DFT results

GGA-PBEsol predicts that PtSrBaSi (space group R3m, no. 160) (in the BaSrPtGe lattice) (remark: doubtful: two programs disagree under PBEsol) has a bare c-axis plasma frequency ω$_{p}$,c of 0.386 eV and a ρ × λ parallel to the c axis of 391.4 10⁻¹⁶ Ω m².
GGA-PBEsol predicts that ordered In$_{0.2}$Al$_{0.8}$P$_{0.8}$Sb$_{0.2}$ (space group R3m, no. 160) has a Voigt–Reuss–Hill shear modulus of 37.66 GPa, an isotropic Young's modulus in the Voigt–Reuss–Hill (VRH) scheme of 96.52 GPa, a C11 of 131.0 GPa, a C12 of 47.70 GPa and a C13 of 40.27 GPa.
r²SCAN+D3(BJ) predicts that TaBaN$_{2}$ (space group R$\bar{3}$m, no. 166) has an E$_{f}$ of -1.13 eV atom⁻¹.
HSE12 predicts that AgRhWV (space group Pmmm, no. 47) has a bulk elastic modulus of 247 GPa.
r²SCAN+rVV10 gives Ga$_{2}$CaSb$_{2}$O$_{7}$ (space group R32, no. 155) a volume per atom of 15.6 A^3/atom.
PET-OMAD-S (machine-learned potential) gives Cd4SeTe3 (space group Pm) (-1.5% biaxial strain in the (001) plane) a lowest zone-centre optic mode frequency (negative when imaginary) of 23.37 cm^-1.
M11 predicts that ordered RbNa$_{0.5}$Li$_{0.5}$Se (space group P$\bar{4}$m2, no. 115) (in the Cs$_{2}$NaLiSe$_{2}$ lattice) has a theoretical E$_{g}$^dir of 7.052 eV.
GGA-PBEsol gives Al$_{2}$Pt$_{2}$LaMg (space group P$\bar{3}$m1, no. 164) a lowest zone-centre optic mode frequency (negative when imaginary) of 70.30 cm^-1.
PBEsol+D3 gives InAlBaSe$_{2}$Te$_{2}$ (space group Ama2, no. 40) (remark: doubtful: it includes the strain energy of another functional's geometry) an E$_{f}$ of -0.93 eV atom⁻¹.
TPSS predicts that ordered PdIn$_{0.5}$Al$_{0.5}$ (space group P4/mmm, no. 123) has an E$_{f}$ of -0.71 eV atom⁻¹.
GGA-PBEsol predicts that GaK$_{2}$H$_{5}$ (space group P4/mmm, no. 123) has a theoretical band gap of 0.91 eV.
GGA-PBEsol gives FeGa (space group P6/mmm) a lowest zone-centre optic mode frequency (negative when imaginary) of 107.9 cm^-1.